First-principles data

Zr(NEtMe)4 adsorbed on bare Ti(0001), coverage 0.64 per nm², intact
functional: vdW-DF2
remark: at best metastable, as a reacted form is lower in r2SCAN+rVV10
shortest bond from adsorbate Zr to surface Ti: 3.05 Å